* HfV<sub>2</sub>CN<sub>2</sub> (space group I4mm): GGA-PBEsol density of states N(E) averaged over approximately E<sub>F</sub> ± 0.2 eV 0.583 states/eV per atom, shear modulus (VRH average) 169.3 GPa, Hill-averaged Young's modulus 423.8 GPa, elastic stiffness c11 560.1 GPa, elastic stiffness c12 243.1 GPa, elastic stiffness c13 129.6 GPa
* α-AuTi3 (space group Pm-3m): r²SCAN+SOC density of states N(E) averaged over approximately E<sub>F</sub> ± 0.2 eV 1.476 states/eV per atom